First-principles data

With HSE06, we obtain for WAlS3O [P-1] (remark: doubtful: the cell and its end members may not have kept one structure) an excess enthalpy over a mechanical mixture of P21/c WAlO4 and P21/c WAlS4 of 156.2 meV/atom.